Calculated properties

We ran r2SCAN meta-GGA on BeTa3B5 (space group #155) and found that its V/N is 9.3 A^3/atom.
When ZrLaN2Cl (space group #156) is calculated with r2SCANh, the V/N is 18.8 A^3/atom.
We ran r2SCAN meta-GGA on KCu3CdC6N6 (space group #149) and found that its V/N is 18.7 A^3/atom.
We ran r2SCAN+U on Fe3Li5Si2O10 (space group #5) and found that its V/N is 8.6 A^3/atom.
We ran r2SCAN meta-GGA on Rh2LuB (space group #180) and found that its V/N is 15.0 A^3/atom.
When Co5O12As2 (space group #2) is calculated with r2SCAN+U, the V/N is 11.1 A^3/atom.
We ran r2SCAN+U on WVCr2O8 (space group #71) and found that its V/N is 10.3 A^3/atom.
When Co4Tl3F13 (space group #139) is calculated with r2SCAN meta-GGA, the V/N is 13.3 A^3/atom.